- Rh monomer on Cu(110): transition-state theory on r²SCAN+rVV10 (remark: this method missed its lab check on barriers; the prefactor is assumed, and may be tenfold off) per-path rate constant for adatom exchange with a surface atom at 25 °C 1.7e+06 s⁻¹, per-path rate constant for adatom exchange with a surface atom at 100 °C 3e+07 s⁻¹, per-path rate constant for adatom exchange with a surface atom at 250 °C 7.6e+08 s⁻¹, per-path rate constant for adatom exchange with a surface atom at 400 °C 4.5e+09 s⁻¹
- single Mo adatom on the Mo_0.75Mn_0.25 surface alloy on Mo(110) (alloyed in the top layer only): transition-state theory on r²SCAN+rVV10 with PBEsol's prefactor (remark: not checked against measurements; the added element's arrangement is assumed; the prefactor is assumed, and may be tenfold off) per-path rate constant for adatom exchange with a surface atom at 25 °C 4.5e-24 s⁻¹, per-path rate constant for adatom exchange with a surface atom at 100 °C 6.7e-17 s⁻¹, per-path rate constant for adatom exchange with a surface atom at 250 °C 1e-08 s⁻¹, per-path rate constant for adatom exchange with a surface atom at 400 °C 0.00035 s⁻¹